DFT results

Crystal  Space group  Method  Color coordinate L*  CIELAB a*  CIELAB b*  Chroma in the CIE L*a*b* colour space
Rh2In2Ga  P4/mbm  r²SCAN  73  2  8  8
tetragonal Mg₃Au₂In  P4/mmm  r²SCAN  94  2  4  4
orthorhombic HfVW  Imma  r²SCAN  83  -3  1  3
ScInAl2  P4/mmm  r²SCAN  85  -3  1  3
Li4Cd  C2/m  r²SCAN  94  -7  26  27
cubic Ta₁₅W  Pm-3m  r²SCAN  69  8  -4  8
tetragonal ScPt₂  I4₁/amd  r²SCAN  78  0.00  0.00  1
CrFe5  Cmmm  r²SCAN  81  0.00  0.00  1
orthorhombic In₂Po₃  Imm2  r2SCAN+rVV10  69  -1  4  4
LaMg2Ag4  I4/mmm  r²SCAN  85  -3  8  9
orthorhombic Au₈In₂Al  Immm  r²SCAN  86  1  2  3
tetragonal LaMgGeSi  I4₁/amd  r²SCAN  76  1  0.00  1
CaZn2Ga3  P6/mmm  r²SCAN  84  3  -6  7
tetragonal BaSnSb₂  I4/mcm  r2SCAN+rVV10  73  2  -1  2
tetragonal ScZr₂Si₂  P4/mbm  r²SCAN  76  1  5  5
tetragonal YScPd₁₄  P4/mmm  r²SCAN  78  3  -5  6
tetragonal NbCoIrGa  I-4m2  r²SCAN  79  3  -2  3
hexagonal SrNi₂Al  P6₃/mmc  r²SCAN  76  -2  -1  2
PdCu2Zn4  I4/mmm  r²SCAN  93  -4  20  20
monoclinic Cs₂Au₂Cd₃  C2/m  r²SCAN  79  3  0.00  3
monoclinic ScHf₃Ni₄  Pm  r²SCAN  78  -1  5  5
orthorhombic Sc₆InS₄  Cmcm  r²SCAN  76  3  15  16
tetragonal Ti₂TaNi₉  P4/mmm  r²SCAN  84  5  -3  6
orthorhombic ScRhIn₂  Cmcm  r²SCAN  79  -1  -1  1